Simulation summary

r2SCAN on HSE06 geometries predicts that a Mo-on-Al substitution (MoAl) in alpha-aluminum(III) oxide (R3̄c) (charge +2, spin 1/2, about C1 symmetry, nucleus: Mo with 6 O at 1.81 to 2.02 Å, part of the defect and with the most spin) (remark: transition-metal guests' couplings missed their lab check; the orbital term is left out, and may be large) has an A_iso(⁹⁵Mo) of 82.3 MHz and a molybdenum-95 axial hyperfine coupling b (A∥ = a + 2b) of 33.3 MHz.
r2SCAN on HSE06 geometries gives a Mo-on-Ga substitution (MoGa) in gallium mononitride (charge +1, spin 1, about C3v symmetry, nucleus: Mo with 4 N at 1.97 to 2.02 Å, part of the defect and with the most spin) (remark: transition-metal guests' couplings missed their lab check; the orbital term is left out, and may be large) an A_iso(⁹⁵Mo) of 60.2 MHz and a molybdenum-95 axial hyperfine coupling b (A∥ = a + 2b) of -3.89 MHz.